Computed values

SnO<sub>2</sub>(100)–Ag(111) interface
functional: r2SCAN+rVV10
spacing: 1.98 Å

TiO2-terminated SrTiO<sub>3</sub>(001)–Pt(111) interface
functional: r2SCAN+rVV10
spacing: 2.24 Å

In(101) on YVO4(100) (zircon structure)
functional: r2SCAN+rVV10
spacing: 2.40 Å

Hf-terminated SrHfO<sub>3</sub>(101)–CuZn(110) interface
functional: r2SCAN+rVV10
spacing: 2.29 Å

tetragonal zirconia-type HfO<sub>2</sub>(101)–Mo(110) interface
functional: r2SCAN+rVV10
spacing: 1.34 Å

quartz-type SiO<sub>2</sub>(0001)–W(110) interface
functional: r2SCAN+rVV10
spacing: 3.26 Å

polar orthorhombic hafnia-type HfO<sub>2</sub>(210)–Pt(001) interface
functional: r2SCAN+rVV10
spacing: 1.97 Å

CaF<sub>2</sub>(110)–Pd(001) interface
functional: r2SCAN+rVV10
spacing: 2.49 Å

BaO-terminated BaZrO<sub>3</sub>(001)–Ni(111) interface
functional: r2SCAN+rVV10
spacing: 2.38 Å

Y<sub>2</sub>Si<sub>2</sub>O<sub>7</sub>(111)–CuAu(101) interface
functional: r2SCAN+rVV10
spacing: 1.46 Å

SrMoO<sub>4</sub>(001)–Fe(110) interface
functional: r2SCAN+rVV10
spacing: 1.47 Å

YAlO<sub>3</sub>(100)–Pt(111) interface
functional: r2SCAN+rVV10
spacing: 2.04 Å

Au(111) on ZrO2(110) (polar orthorhombic hafnia structure)
functional: r2SCAN+rVV10
spacing: 2.36 Å

BeAl<sub>2</sub>O<sub>4</sub>(100)–Ru(0001) interface
functional: r2SCAN+rVV10
spacing: 2.06 Å

YOF(0001)–Ag(001) interface
functional: r2SCAN+rVV10
spacing: 2.59 Å

TiO2-terminated SrTiO<sub>3</sub>(001)–CuAu(101) interface
functional: r2SCAN+rVV10
spacing: 2.25 Å

Zr-terminated SrZrO<sub>3</sub>(010)–Ir(001) interface
functional: r2SCAN+rVV10
spacing: 2.07 Å

NaF(001)–Pd(111) interface
functional: r2SCAN+rVV10
spacing: 2.72 Å

baddeleyite-type HfO<sub>2</sub>(−111)–Nb(110) interface
functional: r2SCAN+rVV10
spacing: 1.53 Å

Ca-terminated CaZrO<sub>3</sub>(010)–Ir(001) interface
functional: r2SCAN+rVV10
spacing: 2.20 Å

Cd(0001) on SrMoO4(001) (scheelite structure)
functional: r2SCAN+rVV10
spacing: 2.73 Å

baddeleyite-type HfO<sub>2</sub>(001)–Pb(001) interface
functional: r2SCAN+rVV10
spacing: 2.39 Å

rutile-type SiO<sub>2</sub>(110)–Cu(001) interface
functional: r2SCAN+rVV10
spacing: 1.88 Å

Pt3Sn(111) on ZrO2(110) (polar orthorhombic hafnia structure)
functional: r2SCAN+rVV10
spacing: 2.22 Å

HfC(110)–In(101) interface
functional: r2SCAN+rVV10
spacing: 2.10 Å

BiOCl(001)–Sb(0001) interface
functional: r2SCAN+rVV10
spacing: 3.07 Å

CuPd(110) on SnO2(110) (rutile structure)
functional: r2SCAN+rVV10
spacing: 1.65 Å

BeAl<sub>2</sub>O<sub>4</sub>(100)–Mo(110) interface
functional: r2SCAN+rVV10
spacing: 1.71 Å

Sr-terminated SrHfO<sub>3</sub>(101)–CuPd(110) interface
functional: r2SCAN+rVV10
spacing: 2.42 Å

CuAlO<sub>2</sub>(01−12)–Ru(0001) interface
functional: r2SCAN+rVV10
spacing: 2.07 Å

ZrO2-terminated BaZrO<sub>3</sub>(001)–Bi(0001) interface
functional: r2SCAN+rVV10
spacing: 3.15 Å

SrO(001)–Nb(110) interface
functional: r2SCAN+rVV10
spacing: 2.45 Å